Q: What does LDA give for a CuInP2S6-type monolayer of CuInP2Se6 (at -2% biaxial strain, uniform polarization reversal at fixed lattice) (remark: not checked against measurements)?
A: The polarization switching barrier is 13.37 meV per 10-atom cell.